formula & space group & theory & result & measured \\
\hline
Ge1 Sc1 Ta6 & Pmmn, #59 & r2SCAN & volumetric mass density 13.59 g/cm³; formation energy with respect to competing phases 44 meV/atom; E_coh 7.17 eV per atom; N(EF) 1.02 per eV per atom & - \\
Ca2 In1 Ru1 & C2/m, #12 & r2SCAN & volumetric mass density 4.30 g/cm³; formation energy with respect to competing phases 164 meV/atom; E_coh 3.40 eV per atom; N(EF) 0.55 per eV per atom & - \\
C1 In1 Lu3 & Pm3̄m, #221 & r2SCAN & volumetric mass density 10.07 g/cm³; formation energy with respect to competing phases -196 meV/atom; E_coh 5.31 eV per atom; N(EF) 0.07 per eV per atom & - \\
W4Si3 & P4/nmm & r2SCAN & volumetric mass density 13.59 g/cm³; formation energy with respect to competing phases 27 meV/atom; E_coh 6.73 eV per atom; N(EF) 0.32 per eV per atom & - \\
Cr1 Ge2 V1 & C2/m, #12 & r2SCAN & volumetric mass density 6.48 g/cm³; formation energy with respect to competing phases 82 meV/atom; E_coh 4.07 eV per atom; N(EF) 0.28 per eV per atom & - \\
YIn3N4 & R3m & r2SCAN & volumetric mass density 6.55 g/cm³; formation energy with respect to competing phases 51 meV/atom; E_coh 4.32 eV per atom; N(EF) 0.09 per eV per atom & - \\
C4 Sc1 Ta3 W1 Zr1 & R3m, #160 & r2SCAN & volumetric mass density 11.51 g/cm³; formation energy with respect to competing phases 47 meV/atom; E_coh 7.90 eV per atom; N(EF) 0.32 per eV per atom & - \\
CdSe & P3221 & r²SCAN+rVV10 & volumetric mass density 6.58 g/cm³; E_coh 2.68 eV per atom & CdSe (P63mc): cohesive energy 108.8 kcal/mol (atomization energy per formula unit); CdSe (hexagonal, P63mc): density 5.655 g/cm³ (single crystal, 298 K) \\